DFT results

α-aluminum oxide in R3̄c, O-site P (P_O), charge 0, spin 1/2, about C2 symmetry, nucleus: O with 4 Al at 1.87 to 1.98 Å, 2.76 Å from the atom with the most spin, mean of 2 alike by r2SCAN on HSE06 geometries → ¹⁷O quadrupole coupling constant 1.98 MHz, Voronoi spin population of the atom 0.067 electrons
monoclinic hafnia, interstitial Fe atom (Feᵢ), charge +3, spin 3/2, about Ci symmetry, nucleus: O with 3 Hf at 2.07 to 2.08 Å, 3.63 Å from the atom with the most spin, mean of 2 alike by r2SCAN on HSE06 geometries (remark: the sign means little, as η is near 1) → ¹⁷O quadrupole coupling constant 0.65 MHz
α-quartz SiO2 in P3221, C on Si's site next to interstitial Cu, charge +2, spin 1/2, about C1 symmetry, nucleus: O with 1 Si at 1.61 Å and 1 Cu at 1.80 Å, 1.8 Å from the atom with the most spin by DD-PBE0 on HSE06 geometries (remark: the sign means little, as η is near 1) → ¹⁷O quadrupole coupling constant -4.01 MHz
bixbyite In2O3 in Ia-3, Si on In's site next to interstitial O, charge 0, spin 1/2, on the In site with 6 O at a mean 2.19 Å, about C1 symmetry, nucleus: O with 1 Si at 1.62 Å and 1 In at 2.47 Å, part of the defect, 2.09 Å from the atom with the most spin by r2SCAN on HSE06 geometries (remark: this charge is never the stable one; the sign means little, as η is near 1) → ¹⁷O quadrupole coupling constant 4.48 MHz
monoclinic zirconium dioxide, Zr-site Ti (Ti_Zr), charge +2, spin 1, about C1 symmetry, nucleus: O with 3 Zr at 2.06 to 2.14 Å, 4.99 Å from the atom with the most spin by PBEsol on HSE06 geometries (remark: a lower, rearranged state exists; the sign means little, as η is near 1) → ¹⁷O quadrupole coupling constant -1.38 MHz
monoclinic IGZO in P2/m, vacancy–H defect pair (V_Ga–Hᵢ), Ga and Zn ordered in rows, charge -1, spin 1/2, about C1 symmetry, nucleus: O with 2 Ga at 1.89 to 2.18 Å and 2 Zn at 1.98 to 1.99 Å, 2.55 Å from the atom with the most spin by r2SCAN on HSE06 geometries (remark: this charge is never the stable one; the sign means little, as η is near 1) → ¹⁷O quadrupole coupling constant 3.04 MHz
wurtzite ZnO in P63mc, vacancy of Zn, charge 0, spin 1, about Cs symmetry, nucleus: O with 3 Zn at 2.00 to 2.01 Å, with the most spin, mean of 2 alike by r2SCAN on HSE06 geometries → ¹⁷O quadrupole coupling constant -6.22 MHz, Voronoi spin population of the atom 0.544 electrons
rutile TiO2 in P42/mnm, Cu on Ti's site, charge +2, spin 5/2, about C1 symmetry, nucleus: O with 3 Ti at 1.91 to 2.03 Å, 3.51 Å from the atom with the most spin, mean of 2 alike by DD-PBE0 on HSE06 geometries (remark: a lower, rearranged state exists; the sign means little, as η is near 1) → ¹⁷O quadrupole coupling constant 1.19 MHz
beta-gallium(III) oxide, Ga-site Fe (Fe_Ga), charge 0, spin 5/2, on the Ga site with 6 O at a mean 2.00 Å, about Cs symmetry, nucleus: O with 2 Ga at 1.83 Å and 1 Fe at 1.96 Å, 1.96 Å from the atom with the most spin by r2SCAN on HSE06 geometries → ¹⁷O quadrupole coupling constant 5.61 MHz, Voronoi spin population of the atom 0.125 electrons
sinoite (disilicon dinitride oxide), Si-site Zn (Zn_Si), charge 0, spin 1, about C1 symmetry, nucleus: O with 2 Si at 1.61 to 1.63 Å, 2.66 Å from the atom with the most spin by r2SCAN on HSE06 geometries → ¹⁷O quadrupole coupling constant -4.80 MHz, Voronoi spin population of the atom 0.025 electrons